DFT results

Ga2In4P5As [P3m1, No. 156] was studied in PET-OMat-S (machine-learned potential), where its elastic constant C44 equals 29.69 GPa, its Poisson's ratio (Voigt–Reuss–Hill average) equals 0.267, its Vickers hardness (empirical model) equals 4.975 GPa, its longitudinal wave velocity of the polycrystalline aggregate equals 4.761 km/s, its speed of sound (shear waves, polycrystal) equals 2.686 km/s and its Debye temperature (elastic) equals 303.8 K.

Bi2SnMg [I-42d, No. 122] was studied in DFT (PBEsol), where its elastic constant C44 equals 14.70 GPa, its Poisson's ratio (Voigt–Reuss–Hill average) equals 0.356, its longitudinal wave velocity of the polycrystalline aggregate equals 2.760 km/s, its speed of sound (shear waves, polycrystal) equals 1.304 km/s and its Debye temperature (elastic) equals 130.8 K.

ZnRb4P2 [R-3m, No. 166] was studied in MACE-MPA-0 (machine-learned potential), where its elastic constant C44 equals 3.71 GPa, its Poisson's ratio (Voigt–Reuss–Hill average) equals 0.318, its longitudinal wave velocity of the polycrystalline aggregate equals 2.894 km/s, its speed of sound (shear waves, polycrystal) equals 1.496 km/s and its Debye temperature (elastic) equals 147.0 K.

SnV4C2Se [P-6m2, No. 187] was studied in PET-MAD-S 1.6 (machine-learned potential), where its elastic constant C44 equals 90.08 GPa, its Poisson's ratio (Voigt–Reuss–Hill average) equals 0.254, its longitudinal wave velocity of the polycrystalline aggregate equals 6.300 km/s, its speed of sound (shear waves, polycrystal) equals 3.619 km/s and its Debye temperature (elastic) equals 510.9 K.